Calculated properties

Compound  Symmetry  Functional  Result
Zn6AuAg5  #71  r2SCAN  wavelength at the reflectance minimum 470 nm; dip reflectance 57 %
Al4GaPt3La2  #115  r2SCAN  Ga 4s electron count per atom (filled states) 1.0; occupied Ga 4s band centre relative to E_F -6.80 eV; Ga 4p electron count per atom (filled states) 2.3; occupied Ga 4p band centre relative to E_F -3.28 eV; Al 3p electron count per atom (filled states) 2.1; occupied Al 3p band centre relative to E_F -3.20 eV
AlCuSc  #189  r2SCAN  average Bader charge of Sc 1.53 e; average Bader charge of Cu -2.12 e; average Bader charge of Al 0.59 e
OsCs2F6  #139  r2SCAN shifted to the HSE06 gap  RI (long-wavelength limit) 1.53; clamped-ion dielectric permittivity ε(∞) 2.34; index of refraction at 589 nm 1.54; long-wavelength Δn 0.011; birefringence Δn at 589 nm 0.012; direct absorption edge (α = 1 μm⁻¹) 3.79 eV
RbPbRhF6  Imma  r2SCAN  effective electron mass in the a direction 0.80 m_0
Mg2RuRhAs2  Ibam  r2SCAN  Ru 4d PDOS at E_F (states/eV/Ru atom) 0.84; Rh 4d PDOS at E_F (states/eV/Rh atom) 0.40; As 4s PDOS at E_F (states/eV/As atom) 0.039; As 4p PDOS at E_F (states/eV/As atom) 0.36
AuNi9Fe2  #123  r2SCAN  mean Bader atomic volume of iron 10.1 Å³; mean Bader atomic volume of nickel 11.0 Å³; mean Bader atomic volume of gold 16.7 Å³
EuLaLiS3  #12  r2SCAN  average Bader charge of Li 0.90 e; average Bader charge of La 1.86 e; average Bader charge of Eu 1.55 e; average Bader charge of S -1.44 e
Y5NS5  #12  r2SCAN  interband contribution to ε_2 at 3 eV 1.0; interband contribution to ε_2 at 5 eV 6.0
Ru5V2As  #55  r2SCAN  average Bader charge of V 1.21 e; average Bader charge of Ru -0.45 e; average Bader charge of As -0.14 e
AlCoCe3S7  #173  r2SCAN  enthalpy of formation -1.9 eV atom⁻¹
IrZnCaO5  #15  r2SCAN  energy separation to the next valence band of the same spin 0.00 eV
IrAcRa2O6  #148  r2SCAN  nearest-neighbour bond length d(Ir–O) 1.97 Å; nearest-neighbour bond length d(Ac–O) 2.42 Å; nearest-neighbour bond length d(Ra–O) 2.99 Å
MgTi2S4  C2  HSE06  largest absolute integrated magnetization in any Ti atomic sphere 0.84 μ_B
Cu4PbP10  R3m  r2SCAN shifted to the HSE06 gap  computed optical absorption onset relative to E_g 0.75 eV; direct absorption edge (α = 10 μm⁻¹) 2.16 eV; α_dir(589 nm) 6.5 per μm; theoretical maximum power conversion efficiency of a 0.5 μm thick solar cell from direct absorption 13.7 %
Ru3PtAl4  R-3m  r2SCAN  bulk modulus 222 GPa